When NiSO4 [Cmcm] is calculated with Meep, on r2SCAN+U with the gap of HSE06, the extinction ratio of the wire grid at 193 nm is 7.6 dB and the wire grid polarizer transmission (193 nm) is 58 %.
We ran r2SCAN on Y3Mg2CrS8 [R-3m] and found that its volume is 23.2 Å3/atom.